DFT results

compound; space group; case; theory; remark; electronic thermal conductivity κe in the paramagnetic state at 600 K from DMFT [W/(m·K)]
Sr5Ti5O13; P-1; double counting: fixed, bands: r2scan, kelvin: 600; r2SCAN+DMFT at 600 K with a fixed double counting; with mostly assumed scattering; 4.6